Computed values

rutile GeO2, cobalt dopant on a germanium site (Co_Ge), μ_tot(q = -1) = 0 μB, μ_tot(q = -2) = 1 μB, q = -2 in a metastable atomic configuration | HSE06 (remark: a lower electronic state was found; such energies were too low in their lab check) | Franck-Condon photoionization energy for electron release from charge -2 1.10 eV | Eem for hole capture at q = -2 (vertical, if radiative) 2.67 eV
tetragonal TiSrO3, molybdenum dopant on a titanium site (Mo_Ti), net magnetization 2 μB (q = 0), 3 μB (q = -1) | HISS (remark: depends on the cell's size; may include a distortion of the host itself; such values missed their lab check) | Franck-Condon photoionization energy for electron release from charge -1 1.61 eV | Eem for hole capture at q = -1 (vertical, if radiative) 2.45 eV